Computed values

Formula & Symmetry & Method & Result \\
\hline
LaYPdPt & Amm2 & r²SCAN & principal EFG component V$_{zz}$ at the La site 4.50 ×10²¹ V/m²; (V$_{xx}$ − V$_{yy}$)/V$_{zz}$ at the La site 0.02; absolute value of the nuclear quadrupole coupling constant of lanthanum 22.4 MHz; highest NQR transition frequency for La 4.80 MHz; principal EFG component V$_{zz}$ at the Y site 3.51 ×10²¹ V/m²; (V$_{xx}$ − V$_{yy}$)/V$_{zz}$ at the Y site 0.01 \\
MgInGe & P-62m & r²SCAN & lightness in the CIE L*a*b* color space 88; CIELAB a* -1; CIE 1976 b* coordinate -1; chroma (C*$_{ab}$) 1 \\
PbGe$_{4}$O$_{9}$ (lead tetragermanate) & P321 & r²SCAN & energy separation ΔE to the next valence band 0.00 eV \\
Li2SrOs2O7 & I4/mmm & r²SCAN & m$_{e}$* (DOS) 4.5 m₀; effective density of states for electrons at room temperature 2.4e+20 cm⁻³; energy offset of the next same-spin conduction band 0.00 eV; hole effective mass 1.5 m₀; density-of-states mass m$_{d}$* for holes 4.6 m₀; valence-band effective DOS at room temperature 2.5e+20 cm⁻³ \\
Sc$_{3}$Co$_{2}$Si$_{7}$ & Cmmm & r²SCAN & average QTAIM atomic volume of Sc 10.7 Å^3; average QTAIM atomic volume of Co 15.4 Å^3; average QTAIM atomic volume of Si 16.4 Å^3 \\
Cu$_{3}$GeO$_{2}$(PO$_{4}$)$_{2}$ & P2$_{1}$/m & r²SCAN & mean net atomic charge of Cu from Bader analysis 1.30 e; mean net atomic charge of Ge from Bader analysis 2.52 e; mean net atomic charge of P from Bader analysis 3.88 e; mean net atomic charge of O from Bader analysis -1.42 e \\
C10H12IN3O & P-1 & r2SCAN+rVV10 & calculated lowest direct bandgap including spin-orbit interaction 2.41 eV \\
Y$_{2}$Pt$_{4}$GaSn$_{3}$ & P$\bar{4}$m2 & r²SCAN & unscreened plasma energy of the conduction electrons 4.72 eV; smallest principal Drude plasma energy ħω_p 3.51 eV; lowest plasmon frequency 14.17 eV; plasmonic FOM (−Re ε/Im ε) at 633 nm 0.20; solar absorptance at zero transmittance 42 %; T$_{vis}$ of a 10 nm film 38 % \\